DFT results

| formula | system | functional | remark | shortest interfacial S-Mo bond, adsorbate S to substrate Mo [Å] |
|---|---|---|---|---|
| MeSH adsorbed on bare Mo(110) | molecular adsorbate, areal density 0.89 nm⁻² | vdW-DF2 | at best metastable, as a reacted form is lower in r2SCAN+rVV10 | 2.54 |